Computed values

Formula & Symmetry & Case & Method & Remark & Result \\
\hline
α-Al2O3 & R-3c & Ga_Al-F_O associate, 0 charge state, S = 1/2, symmetry close to C1 & DFT-HSE06 & this charge is never the stable one & total spin population on the Al atoms 0.03 electrons; total spin population on the F atoms 0.11 electrons; total spin population on the Ga atoms 0.48 electrons; total spin population on the O atoms 0.38 electrons \\
AlN & - & V_Al-Ge_Al associate, +1 charge state, S = 3/2, symmetry close to Cs & DD-PBE0 on HSE06 geometries & - & total spin population on the Al atoms 0.02 electrons; total spin population on the Ge atoms 0.00 electrons; total spin population on the N atoms 2.98 electrons \\